Simulation summary

- loss of H⁻ from ZrHCl3 on gas-phase electron attachment to leave neutral ZrCl3: PBE0-D3(BJ)//ωB97X-D3(BJ) (remark: not checked against measurements) thermochemical threshold energy at 0 K 2.21 eV
- the gas-phase ion-pair formation e⁻ + CHClI2 → CHI2⁺ + Cl⁻ + e⁻: r²SCAN-D4//ωB97X-D3(BJ) (remark: not checked against measurements) thermochemical threshold energy at 0 K 7.17 eV